{"compound": "chalcopyrite copper aluminium ditelluride", "method": "r2SCAN meta-GGA", "mean atomic volume [Å³ per atom]": 27.4}
{"compound": "Zr5Ta2Nb5O5N15", "space_group": "Cm", "method": "r2SCAN meta-GGA", "ΔEf [eV atom⁻¹]": -1.86}
{"compound": "SrCa2H6", "space_group": "P-3m1", "method": "HSE06+D3", "calculated energy band gap [eV]": 1.18}
{"compound": "GaSnSbO6", "space_group": "P42nm", "method": "r2SCAN meta-GGA", "theoretical density [g/cm³]": 6.70, "decomposition energy (negative if stable) [meV per atom]": -6, "cohesive energy of the solid [eV atom⁻¹]": 4.68}
{"compound": "MgCd2S3", "space_group": "Cmc21", "method": "r2SCAN meta-GGA", "ΔEf [eV atom⁻¹]": -1.09}
{"compound": "Na5AgP6O18", "space_group": "P1", "system": "gap: G0W0", "method": "G₀W₀@r²SCAN", "minimum vertical gap from one-shot GW before the excitonic correction [eV]": 7.04}
{"compound": "NaSbSe2", "space_group": "Fd-3m", "system": "carriers: both", "method": "HSE06 with spin-orbit coupling where it matters, at 300 K", "HSE06 electron DOS mass [m0]": 1.34, "density of states effective mass of holes calculated with the HSE06 hybrid functional [m0]": 7.61}
{"compound": "Rb3NaEr2(IO3)F9", "space_group": "R3m", "method": "r2SCAN meta-GGA", "theoretical density [g/cm³]": 4.75, "decomposition energy (negative if stable) [meV per atom]": 74}
{"compound": "Gd3W2P3N12", "space_group": "Ia-3d", "method": "PBEsol+U, on the structure from r²SCAN", "high-frequency dielectric constant": 10.64}
{"compound": "ZnAl2SnAs4", "space_group": "I-4", "method": "QSGW with the vertex", "quasiparticle band gap from QSGW including vertex corrections [eV]": 1.73, "vertex-corrected QSGW direct band gap [eV]": 1.73}
{"compound": "AgOCN (silver(I) cyanate)", "space_group": "P21/m", "method": "rev-vdW-DF2", "magnetic moment [μ_B/atom]": 0.00}
{"compound": "Nb3WTe6Se2", "space_group": "Imm2", "method": "vdW-DF3-opt2", "magnetic moment [μ_B/atom]": 0.00}
{"compound": "HgZnAsBr", "space_group": "Pna21", "method": "r²SCAN+rVV10", "ΔEf [eV atom⁻¹]": -0.38}
{"compound": "Ni4TaNb3Sb4O24", "space_group": "P2", "method": "r²SCAN+U", "mean atomic volume [Å³ per atom]": 11.3}
{"compound": "Sc11ZrO16", "space_group": "I4/mmm", "method": "r2SCAN meta-GGA", "bulk modulus K [GPa]": 197}
{"compound": "BeAlRhSe4", "space_group": "Imma", "method": "r2SCAN meta-GGA", "bulk modulus K [GPa]": 88}